{"compound": "rhombohedral CdSeF₆", "space_group": "R3̄", "method": "r2SCAN with spin–orbit coupling", "valence-band spin splitting Δ_v [meV]": 0.00, "valence-band spin-splitting coefficient α [eV Å]": 0.00, "SOC-induced conduction-band spin splitting [meV]": 0.00, "linear spin-splitting coefficient of the conduction band [eV Å]": 0.00}
{"compound": "orthorhombic K₂AgPSe₄", "space_group": "Fddd", "method": "r2SCAN with spin–orbit coupling", "valence-band spin splitting Δ_v [meV]": 0.00, "valence-band spin-splitting coefficient α [eV Å]": 0.00, "SOC-induced conduction-band spin splitting [meV]": 0.00, "linear spin-splitting coefficient of the conduction band [eV Å]": 0.00}
{"compound": "triclinic C₂₃H₁₃Cl₂NO", "space_group": "P1̄", "method": "r2SCAN with spin–orbit coupling", "valence-band spin splitting Δ_v [meV]": 0.00, "valence-band spin-splitting coefficient α [eV Å]": 0.00, "SOC-induced conduction-band spin splitting [meV]": 0.00, "linear spin-splitting coefficient of the conduction band [eV Å]": 0.00}
{"compound": "triclinic Ba₄Pb₂Zn₄B₁₄O₃₁", "space_group": "P1", "method": "r2SCAN with spin–orbit coupling", "valence-band spin splitting Δ_v [meV]": 0.00, "valence-band spin-splitting coefficient α [eV Å]": 0.06, "SOC-induced conduction-band spin splitting [meV]": 66}
{"compound": "Ca2Al2Sn2O9", "space_group": "Pbcn", "method": "r2SCAN with spin–orbit coupling", "valence-band spin splitting Δ_v [meV]": 0.00, "valence-band spin-splitting coefficient α [eV Å]": 0.00, "SOC-induced conduction-band spin splitting [meV]": 0.00, "linear spin-splitting coefficient of the conduction band [eV Å]": 0.00}
{"compound": "monoclinic Ba₂Cu₂ZrSe₅", "space_group": "C2/m", "method": "r2SCAN with spin–orbit coupling", "valence-band spin splitting Δ_v [meV]": 0.00, "valence-band spin-splitting coefficient α [eV Å]": 0.00, "SOC-induced conduction-band spin splitting [meV]": 0.00, "linear spin-splitting coefficient of the conduction band [eV Å]": 0.00}
{"compound": "trigonal Sr₁₀O(PO₄)₆", "space_group": "P3", "method": "r2SCAN with spin–orbit coupling", "valence-band spin splitting Δ_v [meV]": 1, "SOC-induced conduction-band spin splitting [meV]": 0.00}
{"compound": "trigonal Ra₃HgNb₂O₉", "space_group": "P3̄m1", "method": "r2SCAN with spin–orbit coupling", "valence-band spin splitting Δ_v [meV]": 0.00, "valence-band spin-splitting coefficient α [eV Å]": 0.00, "SOC-induced conduction-band spin splitting [meV]": 0.00, "linear spin-splitting coefficient of the conduction band [eV Å]": 0.00}
{"compound": "C22H28F2O9", "space_group": "C2", "method": "r2SCAN with spin–orbit coupling", "valence-band spin splitting Δ_v [meV]": 0.00, "SOC-induced conduction-band spin splitting [meV]": 0.00}
{"compound": "NaLiB4O7", "space_group": "Fdd2", "method": "r2SCAN with spin–orbit coupling", "valence-band spin splitting Δ_v [meV]": 0.00, "SOC-induced conduction-band spin splitting [meV]": 0.00}
{"compound": "monoclinic Na₂BiAsTe₄", "space_group": "P2/m", "method": "r2SCAN with spin–orbit coupling", "valence-band spin splitting Δ_v [meV]": 0.00, "valence-band spin-splitting coefficient α [eV Å]": 0.00, "SOC-induced conduction-band spin splitting [meV]": 0.00, "linear spin-splitting coefficient of the conduction band [eV Å]": 0.00}
{"compound": "triclinic RbSbClF₃", "space_group": "P1̄", "method": "r2SCAN with spin–orbit coupling", "valence-band spin splitting Δ_v [meV]": 0.00, "valence-band spin-splitting coefficient α [eV Å]": 0.00, "SOC-induced conduction-band spin splitting [meV]": 0.00, "linear spin-splitting coefficient of the conduction band [eV Å]": 0.00}